Computed values

Crystal	System	Method	Maximum C–O bond distance in the adsorbate [Å]	d(C–H) in the adsorbate [Å]	Maximum Ru–C bond distance in the adsorbate [Å]
Ru(acac)2(CO)2 adsorbed on Ru(0001) precovered with 7.5 O per nm²	1.59 nm² cell, acac: acetylacetonate	rev-vdW-DF2	1.35	1.15	2.06